DFT results

PBEsol run on Hf2Ti3Al2C3 (R3m), neutral Ti vacancy (site 1 of 3), 40-atom cell finished: density of states within about 0.4 eV of the Fermi level = 0.407 states/eV per atom
r2SCAN run on PdTe2 (P-3m1), Ru substituting for Pd, 1 in 9 finished: density of states within about 0.4 eV of the Fermi level = 0.426 states/eV per atom
HSE06 run on Ni7PdCu4Sn4 (Pmmm) finished: density of states within about 0.4 eV of the Fermi level = 0.398 states/eV per atom, energy of mixing from Pd2CuSn and Ni2CuSn in the Pmmm structure = 13.32 meV/atom
r2SCAN run on MoW2Ni3P3 (Amm2) finished: density of states within about 0.4 eV of the Fermi level = 0.580 states/eV per atom, energy of mixing from WNiP and MoNiP in the P-62m structure = -2.397 meV/atom
N12 run on Y4BiAs2Se (P2/m) finished: density of states within about 0.4 eV of the Fermi level = 0.285 states/eV per atom
HSE06 run on alpha-FeSi2, sodium at the iron position, doped with 5.56% sodium finished: density of states within about 0.4 eV of the Fermi level = 0.219 states/eV per atom
PBEsol run on Sr2TiPd3As4 (P-4m2), neutral titanium antisite on the palladium site (5-fold site), supercell of 40 atoms finished: density of states within about 0.4 eV of the Fermi level = 0.541 states/eV per atom
r2SCAN run on BaPdZnAl (R3m), neutral zinc antisite on the aluminum site, supercell of 32 atoms finished: density of states within about 0.4 eV of the Fermi level = 0.651 states/eV per atom